Y₂Zr₂N₃ in #12, (001) slab, 16.6 Å thick; r²SCAN; DOS within ~0.2 eV of EF: 0.509 states/eV per atom
TiCo2NiSi5 in P3m1, neutral Ni-on-Co antisite (next to 5 Si and 3 Ti), 36-atom cell; HSE; DOS within ~0.4 eV of EF: 0.264 states/eV per atom
Y₅SiSe₄ in #87; GGA-PBEsol (remark: without LO-TO splitting); maximum zone-center phonon frequency (no LO-TO splitting): 325 cm^-1
Ba₂HfOS₃ in #71, (010) slab, 12.4 Å thick; r2SCAN+D3(BJ); surface formation energy: 0.9 J m-2
VPd₆Cu₅ in #65, (010) slab, 5.8 Å thick; PET-OMat-S (machine-learned potential); surface formation energy: 1.5 J m-2
MgZn₂S₂Se in #44, (100) slab, 5.8 Å thick; GGA-PBEsol; ionisation energy: 5.8 eV
BaMnAs2O8 in C2/m, (100) surface, 4.0 Å film; PBEsol+DMFT (remark: not the ground state); calculated Eg: 0.0 eV
InGa₃As₄ in #6, neutral As_In, 32-atom supercell; r²SCAN; calculated E_LUMO − E_HOMO: 0.031 eV
monoclinic gallium(III) sulfide, Ta_Ga (site 2 of 2), 1 of 12 replaced; DD-r2SCANH; calculated E_LUMO − E_HOMO: 1.886 eV; net spin magnetization integrated over the cell: 2 μB; maximum local spin moment: 0.975 μB
YVN2 in P63/mmc; HSE; calculated Eg: 0.3 eV
NiAs-type aluminum arsenide, Sn_Al, 1 of 18 replaced; MACE-MPA-0 (machine-learned potential); substitutional energy: 0.9 eV
PtPd3 in P-6m2, (11-20) surface, 8.2 Å film; r²SCAN; work function: 4.9 eV
CaCo2As2 in P4/nmm, (100) surface, 8.1 Å film; LDA; DOS within ~0.2 eV of EF: 0.856 states/eV per atom; maximum local spin moment: 0.008 μB
Ta3Mo3C4 in P4mm, neutral Ta vacancy (site 2 of 3), 40-atom cell; WC; DOS within ~0.4 eV of EF: 0.483 states/eV per atom
SrIr₄In₆ in #121; optB88-vdW (remark: doubtful: it includes the strain energy of another functional's geometry); enthalpy of formation: -0.2 eV per atom
TiTa₃Nb₂Ge₃ in #146; PET-OMat-S (machine-learned potential) (remark: doubtful: the cell and its end members may not have kept one structure); alloy formation enthalpy from the R3 parent compounds TiNb₅Ge₃ and TiTa₅Ge₃: 5.932 meV/atom
Mg₃Y₃Pt₂Cu in #157, neutral Vac_Pt, 27-atom supercell; HSE12; DOS within ~0.4 eV of EF: 0.532 states/eV per atom
Rb₂LaBiSe₄ in #10, neutral Vac_Rb (site 2 of 2), 32-site supercell, all Δμ = 0 relative to the elemental phases; MACE-MPA-0 (machine-learned potential); formation enthalpy: 2.5 eV
Li₂Cu₂In₈AsP₃S₈ in #6; r²SCAN; density ρ: 4.395 g cm⁻³; mean nearest-neighbour distance: 2.436 angstrom; lattice parameter along the a axis: 8.166 angstrom; length of lattice vector b: 4.076 angstrom; unit-cell parameter c: 16.84 angstrom; conventional unit cell angle β: 90.01 deg
ZrZn₃ in #221, neutral Vac_Zn, 32-atom simulation cell, Zr-rich chemical potentials; TM (remark: doubtful: it includes the strain energy of another functional's geometry); formation enthalpy: 1.5 eV
Hg₂Zn₄SeTe₅ in #156, neutral Vac_Te (site 2 of 5), 48-site supercell, all Δμ = 0 relative to the elemental phases; GGA-PBEsol; formation enthalpy: 1.4 eV
RuAl₆ in #63, Pd_Al (site 3 of 3), 1 of 24 replaced; vdW-DF-C09; DOS within ~0.4 eV of EF: 0.273 states/eV per atom
Ag₂ZnSiO₄ in #7, In_Zn, 1 of 4 replaced; GGA-PBEsol; calculated largest energy gap near the Fermi level: 0.294 eV; calculated E_LUMO − E_HOMO: 0.000 eV
Zr₆SnBi₂ in #157, neutral Bi_Zr (4-fold site), 27-atom supercell; r2SCAN+SOC; DOS within ~0.4 eV of EF: 0.603 states/eV per atom